Relaxed structures from a DFT study of interstitial F at the Ga core of the 90° Shockley partial in GaAs (F-43m)

They can include metastable forms and reference structures, such as a clean host or a free molecule. Learned potentials proposed many of the starting structures, and made any amorphous part.

The defect in the dipole's cell (As288FGa288, net moment 1 μB), relaxed in r2SCAN:
577
Lattice="19.6274 -19.6999 0.0151 21.968 19.6999 -0.0305 0 0 16.0337" pbc="T T T"
As 20.422 -16.826 0.01
Ga 22.71 -15.993 0.013
As 15.675 -13.532 0.009
As 22.616 -13.537 0.01
Ga 17.995 -12.712 0.012
Ga 24.896 -12.673 0.004
As 10.977 -10.258 0.02
As 17.966 -10.252 0.009
As 24.875 -10.232 0.003
Ga 20.285 -9.436 0.008
As 20.321 -6.979 0.008
As 27.2 -6.984 0.002
Ga 15.702 -6.154 0.001
Ga 22.638 -6.153 0.006
Ga 29.504 -6.191 0.017
Ga 8.586 -6.127 0.018
As 8.489 -3.671 0.021
As 22.757 -3.697 0.007
As 29.552 -3.742 0.008
Ga 3.802 -2.865 0.014
Ga 18.207 -2.872 0.001
Ga 25.073 -2.86 -0.001
As 18.562 -0.427 0
Ga 1.098 0.415 0.022
Ga 20.881 0.422 -0.009
As 28.159 2.839 -0.01
As 35.44 2.823 -0.003
As 21.155 2.871 -0.002
Ga 23.489 3.705 -0.001
Ga 37.747 3.709 -0.015
Ga 16.684 3.773 -0.007
As 30.597 6.087 0.022
As 16.723 6.198 0
As 23.589 6.161 -0.001
Ga 32.93 6.947 -0.006
Ga 19.021 6.996 -0.004
Ga 25.919 6.975 0.004
As 12.131 9.406 -0.014
As 19.027 9.439 -0.002
As 25.947 9.436 -0.002
Ga 14.428 10.202 0.021
Ga 21.324 10.265 -0.008
Ga 28.272 10.254 0.008
As 21.28 12.718 -0.015
As 28.24 12.719 -0.007
Ga 16.686 13.461 -0.015
Ga 23.581 13.543 -0.015
As 23.469 15.998 -0.025
Ga 18.849 16.795 -0.023
As 3.44 -0.414 0.083
Ga 7.791 0.393 0.054
Ga 14.498 0.668 0.105
Ga 30.566 3.589 0.069
As 14.403 12.638 0.058
Ga 31.86 -3.016 0.185
F 12.698 0.295 0.496
As 32.406 -0.626 0.658
Ga 11.108 0.601 1.594
As 34.7 -0.616 1.726
Ga 12.17 -6.059 1.948
As 12.228 -3.568 1.864
As 28.746 -0.463 1.946
As 10.929 3.005 1.923
As 16.977 -16.817 2.008
Ga 19.279 -15.984 2.016
As 19.166 -13.532 2.013
As 26.035 -13.501 1.995
Ga 14.464 -12.749 2.015
Ga 21.47 -12.712 2.013
As 14.462 -10.264 2.01
As 21.437 -10.259 2.009
As 28.301 -10.251 1.991
Ga 30.613 -9.506 2
Ga 9.814 -9.396 2.029
Ga 16.797 -9.439 2.015
Ga 23.738 -9.429 2.01
As 30.604 -7.082 2.005
As 16.838 -6.97 2.021
As 23.769 -6.979 2.008
As 9.822 -6.902 2.017
Ga 19.176 -6.158 2.014
Ga 26.074 -6.166 2.003
As 5.015 -3.672 2.027
As 19.306 -3.698 2.022
As 26.166 -3.714 2.001
Ga 35.101 -3.03 1.991
Ga 21.644 -2.861 2.011
Ga 28.472 -2.92 2.01
Ga 14.677 -2.838 1.971
As 21.945 -0.412 2.014
Ga 24.282 0.43 1.976
Ga 39.282 0.431 1.972
As 4.224 2.874 2.005
As 17.732 2.87 2.004
As 24.634 2.875 2.003
Ga 34.144 3.566 1.999
Ga 20.04 3.701 2.006
Ga 27.01 3.675 2.006
Ga 6.473 3.761 1.97
Ga 13.223 3.782 1.994
As 27.086 6.144 2.008
As 34.096 6.07 1.991
As 13.261 6.209 1.995
As 20.136 6.155 2.003
Ga 29.437 6.935 2.033
Ga 8.69 7.021 1.951
Ga 15.569 6.972 2.007
Ga 22.446 6.987 2.004
As 15.577 9.407 2.019
As 22.474 9.445 1.999
As 29.462 9.426 2.011
Ga 17.869 10.232 2.004
Ga 24.788 10.271 2.001
As 17.831 12.679 1.999
As 24.758 12.731 1.994
Ga 20.115 13.518 1.992
Ga 27.075 13.566 2
As 20.006 15.971 1.978
Ga 22.282 16.813 1.979
As 21.963 19.271 1.989
Ga 32.889 -6.301 2.102
Ga 7.33 -2.794 2.065
As 15.271 -0.427 2.096
Ga 4.621 0.426 2.082
Ga 17.566 0.412 2.053
As 31.7 2.76 2.12
As 32.852 -3.873 2.208
As 7.002 -0.34 2.229
Ga 31.007 0.381 2.395
As 11.743 -0.395 3.746
Ga 35.699 0.409 3.849
Ga 11.158 -2.799 3.935
As 38.083 -0.431 3.906
Ga 27.652 0.396 3.924
As 20.432 -16.823 4.019
Ga 22.72 -15.991 4.027
As 15.672 -13.544 4.013
As 22.612 -13.542 4.018
Ga 17.994 -12.72 4.015
Ga 24.901 -12.716 4.015
As 10.978 -10.265 4.026
As 17.969 -10.261 4.014
As 24.862 -10.272 4.011
Ga 27.156 -9.472 4.002
Ga 13.3 -9.392 4.006
Ga 20.288 -9.442 4.013
As 20.328 -6.985 4.012
As 27.157 -7.041 4.007
As 13.319 -6.9 3.988
Ga 29.467 -6.331 4.009
Ga 22.643 -6.154 4.01
Ga 15.677 -6.116 4.02
Ga 8.665 -6.014 4.03
As 29.456 -3.918 3.997
As 36.236 -3.771 4.013
As 22.764 -3.7 4.009
As 15.775 -3.645 4.03
As 8.679 -3.503 4.036
Ga 3.778 -2.879 4.021
Ga 18.165 -2.857 4.022
Ga 25.081 -2.872 4.004
As 3.43 -0.425 4.032
As 25.346 -0.42 3.992
Ga 1.117 0.422 4.002
Ga 14.054 0.432 4.029
Ga 20.876 0.424 4.049
As 28.148 2.826 4.031
As 14.295 2.882 3.979
As 21.16 2.874 4.013
As 35.412 2.853 3.984
As 7.557 3.004 4.002
Ga 16.603 3.688 4.004
Ga 23.494 3.709 4.006
Ga 37.746 3.697 3.973
Ga 9.823 3.841 3.971
As 16.684 6.137 4.009
As 23.598 6.169 4.007
As 9.834 6.259 3.955
Ga 32.937 6.939 4.004
Ga 12.135 7.014 4.001
Ga 18.987 6.961 4.005
Ga 25.93 6.992 4.007
As 12.129 9.439 4.005
As 19.013 9.41 4.003
As 25.968 9.461 4.003
Ga 14.439 10.191 4.03
Ga 21.311 10.248 4.003
Ga 28.3 10.297 4.007
As 21.271 12.702 3.996
As 28.3 12.782 3.999
Ga 16.687 13.48 4.008
Ga 23.571 13.53 3.995
As 23.453 15.983 3.986
Ga 18.85 16.816 3.971
As 18.538 -0.415 4.101
Ga 30.57 3.601 4.119
As 30.595 6.092 4.065
As 14.423 12.617 4.063
Ga 31.67 -3.049 4.213
Ga 8.06 0.619 4.316
As 31.155 -0.644 4.723
Ga 10.285 0.609 5.403
As 28.874 -0.619 5.779
As 34.796 -0.481 5.897
Ga 39.244 0.418 5.925
As 10.93 2.935 5.924
As 16.953 -16.825 6.013
Ga 19.263 -15.997 6.021
As 19.156 -13.541 6.023
As 26.036 -13.498 6.033
Ga 14.503 -12.704 6.018
Ga 21.462 -12.721 6.024
As 21.43 -10.266 6.02
As 14.482 -10.234 6.007
As 28.304 -10.248 6.009
Ga 30.61 -9.482 6.028
Ga 9.815 -9.397 6.03
Ga 16.813 -9.426 6.015
Ga 23.731 -9.44 6.014
As 30.603 -7.055 6.036
As 16.854 -6.964 6.009
As 23.758 -6.992 6.016
As 9.823 -6.904 6.032
Ga 19.19 -6.155 6.015
Ga 26.064 -6.197 6.015
Ga 12.169 -6.062 6.016
As 26.135 -3.752 6.016
As 4.994 -3.701 6.018
As 19.322 -3.701 6.012
As 12.222 -3.573 6.021
Ga 28.438 -3.022 5.989
Ga 21.662 -2.865 6.016
Ga 35.08 -2.945 5.998
Ga 7.296 -2.812 6.026
As 22.002 -0.419 6.03
Ga 24.323 0.437 6.018
As 4.222 2.88 6.02
As 17.7 2.862 6.016
As 24.628 2.883 6.016
Ga 13.22 3.727 5.989
Ga 20.021 3.689 6.011
Ga 26.987 3.696 6.01
Ga 34.23 3.683 6.027
Ga 6.482 3.763 6.033
As 20.125 6.147 6.011
As 34.152 6.149 6.007
As 13.254 6.17 5.994
As 27.08 6.159 6.017
Ga 8.697 7.019 5.979
Ga 15.557 6.956 6.016
Ga 22.438 6.977 6.009
Ga 29.423 6.971 6.042
As 15.577 9.392 6.028
As 22.469 9.434 6.007
As 29.455 9.449 6.019
Ga 17.87 10.219 6.007
Ga 24.784 10.257 6.007
As 17.84 12.663 6
As 24.749 12.716 5.999
Ga 20.116 13.527 5.997
Ga 27.064 13.544 5.998
As 20.007 15.984 5.98
Ga 22.285 16.825 5.987
As 21.969 19.284 5.969
Ga 32.901 -6.296 6.076
As 32.871 -3.865 6.14
Ga 14.634 -2.785 6.054
As 6.74 -0.401 6.11
Ga 4.459 0.418 6.063
Ga 17.319 0.42 6.075
As 31.908 2.815 6.131
As 14.916 -0.331 6.18
Ga 32.56 0.425 6.4
As 10.178 -0.388 7.686
Ga 10.805 -2.778 7.926
Ga 27.926 0.41 7.941
Ga 35.925 0.382 7.872
Ga 9.86 3.782 7.944
As 20.422 -16.824 8.029
Ga 22.711 -15.993 8.033
As 15.675 -13.532 8.026
As 22.617 -13.536 8.028
Ga 17.995 -12.711 8.028
Ga 24.897 -12.673 8.024
As 10.98 -10.251 8.038
As 17.968 -10.251 8.024
As 24.876 -10.231 8.021
Ga 13.312 -9.417 8.017
Ga 20.288 -9.435 8.024
Ga 27.179 -9.425 8.013
As 20.329 -6.977 8.023
As 27.203 -6.982 8.022
As 13.353 -6.942 7.997
Ga 22.648 -6.151 8.023
Ga 29.51 -6.197 8.037
Ga 8.591 -6.119 8.037
Ga 15.702 -6.141 8.015
As 36.234 -3.799 7.983
As 8.496 -3.661 8.041
As 15.832 -3.683 8.007
As 22.778 -3.693 8.021
As 29.564 -3.743 8.033
Ga 3.804 -2.865 8.034
Ga 18.196 -2.869 8.017
Ga 25.103 -2.862 8.023
As 18.542 -0.425 8.011
As 25.531 -0.422 7.952
As 38.223 -0.439 7.96
Ga 1.099 0.417 8.039
Ga 20.871 0.421 8.008
As 35.44 2.822 8.011
As 7.62 2.883 8.01
As 21.151 2.87 8.016
As 28.195 2.855 7.989
As 14.359 2.999 8.01
Ga 23.486 3.706 8.019
Ga 37.747 3.708 8
Ga 16.643 3.753 8.017
As 30.603 6.107 8.037
As 9.834 6.213 7.971
As 16.712 6.185 8.022
As 23.587 6.162 8.018
Ga 12.132 6.99 7.997
Ga 19.007 6.992 8.015
Ga 25.919 6.974 8.023
Ga 32.939 6.957 8.013
As 12.13 9.417 8.007
As 19.024 9.437 8.016
As 25.948 9.436 8.016
Ga 14.433 10.194 8.031
Ga 21.321 10.265 8.01
Ga 28.273 10.258 8.026
As 21.279 12.719 8.004
As 28.244 12.724 8.012
Ga 16.688 13.461 7.996
Ga 23.581 13.544 8.004
As 23.47 15.999 7.993
Ga 18.851 16.797 7.985
As 3.441 -0.414 8.101
Ga 7.885 0.403 8.097
Ga 30.595 3.62 8.086
As 14.41 12.626 8.062
Ga 31.879 -3.026 8.198
Ga 13.874 0.618 8.277
As 32.445 -0.635 8.657
Ga 11.639 0.617 9.349
As 34.718 -0.626 9.742
As 12.238 -3.562 9.878
As 10.966 2.939 9.925
As 16.973 -16.817 10.025
Ga 19.275 -15.984 10.032
As 19.164 -13.531 10.03
As 26.039 -13.501 10.012
Ga 14.468 -12.743 10.032
Ga 21.469 -12.71 10.029
As 14.465 -10.259 10.028
As 21.439 -10.256 10.027
As 28.302 -10.25 10.012
Ga 30.609 -9.496 10.023
Ga 9.816 -9.39 10.046
Ga 16.801 -9.437 10.029
Ga 23.741 -9.424 10.028
As 30.601 -7.071 10.034
As 16.845 -6.969 10.03
As 23.776 -6.973 10.027
As 9.827 -6.896 10.036
Ga 19.183 -6.157 10.027
Ga 26.082 -6.157 10.026
Ga 12.175 -6.049 9.966
As 5.02 -3.67 10.046
As 19.319 -3.697 10.027
As 26.19 -3.703 10.028
Ga 35.116 -3.041 10.002
Ga 21.661 -2.859 10.022
Ga 28.503 -2.911 10.049
Ga 14.683 -2.812 9.989
As 28.828 -0.457 10.011
As 15.218 -0.402 10.045
As 22.014 -0.413 9.994
Ga 17.51 0.413 10.036
Ga 24.374 0.422 9.971
Ga 39.266 0.429 9.982
As 4.229 2.875 10.021
As 17.725 2.868 10.017
As 24.654 2.873 10.01
Ga 34.149 3.574 10.015
Ga 20.032 3.7 10.021
Ga 27.029 3.663 10.029
Ga 6.48 3.76 9.985
Ga 13.207 3.83 9.981
As 27.095 6.136 10.02
As 34.103 6.076 10.008
As 13.27 6.244 10.019
As 20.133 6.154 10.019
Ga 8.695 7.021 9.97
Ga 15.576 6.987 10.025
Ga 22.443 6.987 10.021
As 15.581 9.419 10.038
As 22.473 9.445 10.017
As 29.464 9.43 10.029
Ga 17.871 10.241 10.02
Ga 24.788 10.271 10.018
As 17.83 12.686 10.016
As 24.759 12.732 10.011
Ga 20.114 13.523 10.008
Ga 27.076 13.568 10.019
As 20.002 15.975 9.993
Ga 22.279 16.815 9.994
As 21.95 19.272 9.998
Ga 32.899 -6.326 10.104
Ga 7.337 -2.79 10.088
Ga 4.633 0.427 10.091
As 31.717 2.783 10.127
Ga 29.442 6.94 10.054
As 32.881 -3.911 10.198
As 7.016 -0.338 10.238
Ga 31.12 0.39 10.408
As 11.755 -0.347 11.692
Ga 11.188 -2.743 11.938
As 38.078 -0.431 11.925
Ga 35.69 0.405 11.881
Ga 9.847 3.812 11.948
As 20.429 -16.822 12.034
Ga 22.717 -15.988 12.039
As 15.671 -13.545 12.031
As 22.612 -13.538 12.034
Ga 17.993 -12.719 12.032
Ga 24.901 -12.711 12.027
As 10.98 -10.263 12.043
As 17.969 -10.26 12.03
As 24.865 -10.265 12.029
Ga 27.16 -9.458 12.02
Ga 13.3 -9.388 12.024
Ga 20.289 -9.439 12.03
As 20.331 -6.982 12.028
As 27.165 -7.026 12.03
As 13.321 -6.895 12.005
Ga 29.469 -6.284 12.036
Ga 15.683 -6.124 12.029
Ga 22.646 -6.148 12.029
Ga 8.671 -6.002 12.046
As 29.492 -3.87 12.047
As 36.235 -3.771 12.036
As 15.789 -3.659 12.028
As 22.775 -3.695 12.025
Ga 3.775 -2.879 12.035
Ga 18.178 -2.863 12.027
Ga 25.095 -2.864 12.032
As 3.419 -0.425 12.031
As 18.593 -0.424 12.039
As 25.394 -0.418 12.013
Ga 1.107 0.422 12.009
Ga 14.066 0.416 12.017
Ga 20.923 0.421 12.02
Ga 27.728 0.368 12.039
As 14.297 2.877 11.962
As 21.173 2.874 12.017
As 35.406 2.85 12.004
As 7.566 3.002 12.014
Ga 16.597 3.689 12.013
Ga 23.507 3.703 12.018
Ga 37.741 3.694 11.992
As 16.687 6.14 12.025
As 9.841 6.24 11.964
As 23.605 6.165 12.018
Ga 32.938 6.94 12.022
Ga 12.132 7.024 12.018
Ga 18.988 6.963 12.021
Ga 25.936 6.988 12.02
As 12.127 9.447 12.027
As 19.012 9.413 12.02
As 25.972 9.459 12.017
Ga 21.31 10.25 12.02
Ga 28.303 10.299 12.025
As 21.269 12.705 12.013
As 28.306 12.786 12.016
Ga 16.685 13.481 12.026
Ga 23.569 13.531 12.011
As 23.449 15.984 12.001
Ga 18.847 16.817 11.989
As 8.697 -3.49 12.053
As 28.159 2.819 12.054
Ga 30.572 3.596 12.137
As 30.6 6.089 12.082
Ga 14.438 10.196 12.05
As 14.42 12.62 12.085
Ga 31.743 -3.035 12.186
Ga 8.055 0.613 12.322
As 31.336 -0.667 12.598
Ga 10.292 0.623 13.377
As 28.933 -0.533 13.944
Ga 39.242 0.416 13.945
As 10.931 2.936 13.936
As 16.951 -16.827 14.031
Ga 19.261 -15.997 14.037
As 19.156 -13.541 14.04
As 26.035 -13.497 14.045
Ga 14.5 -12.708 14.035
Ga 21.462 -12.719 14.04
As 21.431 -10.263 14.037
As 28.305 -10.251 14.022
As 14.48 -10.236 14.024
Ga 30.608 -9.474 14.047
Ga 9.817 -9.396 14.046
Ga 16.812 -9.429 14.032
Ga 23.732 -9.433 14.031
As 16.853 -6.968 14.025
As 23.762 -6.984 14.035
As 9.826 -6.901 14.047
Ga 19.188 -6.157 14.031
Ga 26.067 -6.175 14.034
Ga 12.171 -6.047 14.031
As 4.99 -3.705 14.032
As 19.323 -3.701 14.025
As 26.156 -3.732 14.042
As 12.226 -3.549 14.035
Ga 21.662 -2.863 14.027
Ga 28.444 -2.91 14.018
Ga 35.082 -2.944 14.028
Ga 7.293 -2.82 14.031
As 34.83 -0.48 13.952
As 21.994 -0.418 14.032
Ga 17.465 0.415 14.026
Ga 24.314 0.431 14.024
As 4.218 2.882 14.031
As 17.722 2.869 14.018
As 24.632 2.879 14.031
Ga 13.219 3.72 13.954
Ga 20.04 3.694 14.019
Ga 26.994 3.696 14.032
Ga 34.217 3.674 14.047
Ga 6.479 3.765 14.035
As 20.134 6.15 14.023
As 34.149 6.143 14.024
As 13.256 6.164 14.007
As 27.081 6.16 14.032
Ga 8.697 7.014 13.98
Ga 15.558 6.96 14.028
Ga 22.447 6.977 14.022
As 22.472 9.434 14.021
As 29.458 9.447 14.036
Ga 17.869 10.22 14.024
Ga 24.786 10.256 14.02
As 17.836 12.665 14.019
As 24.748 12.714 14.014
Ga 20.113 13.528 14.014
Ga 27.062 13.541 14.012
As 20.002 15.985 14
Ga 22.281 16.825 14.004
As 21.969 19.285 13.984
As 30.603 -7.047 14.054
Ga 32.899 -6.284 14.101
Ga 14.661 -2.832 14.063
As 6.702 -0.412 14.091
As 15.111 -0.392 14.06
Ga 4.432 0.419 14.065
As 31.898 2.795 14.15
Ga 29.425 6.966 14.059
As 15.574 9.398 14.05
As 32.87 -3.857 14.163
Ga 32.572 0.403 14.378
As 10.068 -0.408 15.689
Ga 10.797 -2.782 15.95
Ga 27.779 0.393 15.917
Ga 35.946 0.39 15.912
Ga 9.833 3.787 15.933
Ga 13.308 -9.421 16.032
Ga 27.177 -9.428 16.025
As 13.35 -6.943 16.011
As 36.23 -3.799 16.013
As 15.843 -3.694 16.03
As 25.412 -0.419 16.018
As 38.237 -0.44 15.991
As 7.599 2.879 16.02
As 14.378 3.055 16.008
As 9.826 6.215 15.982
Ga 12.13 6.976 16.007
